Computed values

[HSE06+rVV10 on r2SCAN+rVV10 geometries] lone Mo atom on free-standing graphene with a divacancy edge-decorated by one H per rim atom (4 rim atoms) (remark: the same calculation in r2SCAN+rVV10 missed its lab check; a lower state that displaces an atom of the sheet isn't counted): E_ads at the most favorable site, referenced to the isolated atom, positive for binding = 1.60 eV, energy of the lowest-energy site referenced to the adatom on the pristine sheet = -1.34 eV
[RPBE on r2SCAN+rVV10 geometries] one Fe atom on free-standing monolayer h-BN with a single B vacancy whose 3 rim atoms are replaced by O (remark: the same calculation in r2SCAN+rVV10 missed its lab check): E_ads at the most favorable site, referenced to the isolated atom, positive for binding = -0.06 eV, ΔE_TS for atom permeation, referenced to the gas-phase atom = 1.82 eV, energy of the lowest-energy site referenced to the adatom on the pristine sheet = -0.09 eV, energy at the through-sheet saddle point with respect to an adatom on the defect-free sheet = 1.67 eV
[r2SCAN+rVV10] one Cr atom on suspended single-layer 1H-WS2 with two adjacent S2 double vacancies, each an empty column (remark: this method missed its lab check): E_ads at the most favorable site, referenced to the isolated atom, positive for binding = 2.89 eV, relative energy of the deepest site (zero: Cr atom in its bulk) = 0.86 eV, energy of the lowest-energy site referenced to the adatom on the pristine sheet = -1.85 eV
[r2SCAN+rVV10] one Hf atom on an ideal, vacancy-free InSe ML membrane (freestanding) (remark: this method missed its lab check; the atom pulls one of the sheet's from its place; a lower state that displaces an atom of the sheet isn't counted): E_ads at the most favorable site, referenced to the isolated atom, positive for binding = 4.65 eV, relative energy of the deepest site (zero: Hf atom in its bulk) = 2.04 eV